Calculated properties

We ran r2SCAN+rVV10 on C9H11Cd2NO13 (P-1) and found that its calculated band gap is 3.28 eV.